Within r2SCAN meta-GGA, V<sub>2</sub>CGe [C2/m] is found to have a d<sub>min</sub>(V–any atom) of 2.012 angstrom.